Computed values

Q: What does DFT (r2SCAN) give for a two-dimensional structure of SbBiSeTe2 (remark: doubtful)?
A: The ionization potential is 5.39 eV.

Q: What does HSE06@PBE give for a two-dimensional structure of GeS (cell parameters taken from SnS)?
A: The ionization potential is 5.58 eV.

Task: estimate the DFT (PBE) result for a two-dimensional structure of CdGeCl6 (cell parameters taken from CdSiCl6).
Answer: ionization potential 7.73 eV

Q: What does HSE06@PBE give for a sheet of AsI3 (+2% biaxial strain in its plane)?
A: The ionization potential is 6.63 eV.

Task: estimate the DFT (PBEsol) result for a two-dimensional structure of Hf2S2SeTe (isotropic in-plane strain of +1.2%).
Answer: ionization potential 4.93 eV

Q: What does revPBE give for a two-dimensional structure of V2O5 (isotropic in-plane strain of -0.75%)?
A: The ionization potential is 8.53 eV.

Task: estimate the DFT (LDA) result for a two-dimensional structure of ordered In0.5Ga0.5Se (uniaxial Δa/a_0 = +3.2% at fixed transverse dimensions, with a the shortest lattice vector) (remark: doubtful).
Answer: ionization potential 5.90 eV

Q: What does DFT (PBEsol) give for a sheet of AuHO2 (+0.75% uniaxial strain along a shortest lattice vector) (remark: doubtful)?
A: The ionization potential is 6.44 eV.

Q: What does DFT (PBE) give for a two-dimensional structure of WSSe (isotropic in-plane strain of -1%) (remark: doubtful)?
A: The ionization potential is 5.76 eV.

Task: estimate the DFT (PBEsol) result for a two-dimensional structure of WCrO6 (isotropic in-plane strain of +3%) (remark: doubtful).
Answer: ionization potential 9.03 eV

Task: estimate the rev-vdW-DF2 result for a two-dimensional structure of GeSb2Se4 (remark: doubtful).
Answer: ionization potential 5.81 eV

Q: What does revPBE give for a sheet of WMoS4 (+3.2% uniaxial strain along a shortest lattice vector)?
A: The ionization potential is 5.66 eV.

Task: estimate the MS2 result for a two-dimensional structure of ScInSb2Se6 (remark: doubtful).
Answer: ionization potential 5.33 eV

Q: What does PBEsol+D3(BJ) give for a two-dimensional structure of CdI2?
A: The ionization potential is 6.16 eV.

Q: What does DFT (PBEsol) give for a sheet of Ge2S3Se (on the lattice of Sn2S3Se) (remark: doubtful)?
A: The ionization potential is 6.44 eV.

Q: What does LAK give for a two-dimensional structure of Hf4S3Te3Se2 (isotropic in-plane strain of +2%)?
A: The ionization potential is 5.09 eV.

Q: What does DFT (PBE) give for a two-dimensional structure of ordered InCl0.5Br0.5 (isotropic in-plane strain of +2%) (remark: doubtful)?
A: The ionization potential is 5.04 eV.

Task: estimate the DFT (PBE) result for a two-dimensional structure of SnSSe (in-plane uniaxial ε = +2.25%, ⊥ shortest lattice translation).
Answer: ionization potential 6.12 eV

Q: What does DFT (PBEsol) give for a two-dimensional structure of BiSbTe3 (remark: doubtful)?
A: The ionization potential is 4.25 eV.

Q: What does MS2 give for a two-dimensional structure of ordered In0.75Ga0.25Te (remark: doubtful)?
A: The ionization potential is 5.61 eV.

Task: estimate the DFT (r2SCAN) result for a two-dimensional structure of Ti2W2MoS10 (cell parameters taken from Nb2W2MoS10).
Answer: ionization potential 6.25 eV

Q: What does DFT (r2SCAN) give for a two-dimensional structure of CoC2N2S2 (remark: doubtful)?
A: The ionization potential is 5.95 eV.

Task: estimate the HSE06@PBE result for a two-dimensional structure of MoSe2 (isotropic in-plane strain of -1%).
Answer: ionization potential 5.40 eV

Task: estimate the DFT (LDA) result for a two-dimensional structure of BSb.
Answer: ionization potential 4.70 eV

Q: What does DFT (PBE) give for a two-dimensional structure of HfO2 (isotropic in-plane strain of -1.2%)?
A: The ionization potential is 8.00 eV.

Q: What does PBE0@PBE give for a two-dimensional structure of AlN?
A: The ionization potential is 6.62 eV.

Task: estimate the DFT (LDA) result for a two-dimensional structure of ordered GeS0.75Se0.25 (cell parameters taken from Sn4S3Se).
Answer: ionization potential 5.47 eV

Q: What does revPBE+D3(BJ) give for a two-dimensional structure of O3Br?
A: The ionization potential is 8.12 eV.

Task: estimate the DFT (LDA) result for a two-dimensional structure of SnPtS4.
Answer: ionization potential 6.23 eV

Q: What does DFT (PBE) give for a two-dimensional structure of ordered ZrSe1.5S1.5 (remark: doubtful)?
A: The ionization potential is 5.76 eV.

Q: What does DFT (PBEsol) give for a sheet of Si2AsP (-2% biaxial strain in its plane)?
A: The ionization potential is 5.53 eV.

Q: What does DFT (r2SCAN) give for a two-dimensional structure of TiSeTe (cell parameters taken from HfSeTe)?
A: The ionization potential is 5.15 eV.